clean AlN(101̄0) slab, surface Al atom (bonded to 3 N, and to N of the adsorbate; level with the adsorbate-free surface's top heavy atom; one of 2 alike) beside intact adsorbed SiMe2(NMe2)2, at a coverage of 1.08/nm² by r2SCAN+rVV10 (remark: at best metastable, as a reacted form is lower) => shortest bond length Al-N 1.80 Å, longest bond length Al-N 1.89 Å, bond length Al-N (to the adsorbate) 2.12 Å